Crystal  Symmetry  Case  Method  Energy of formation [eV]
tetragonal CdAl₂SnAs₄  I4̄  neutral point defect V(Cd), Cd-rich  r2SCAN  2.92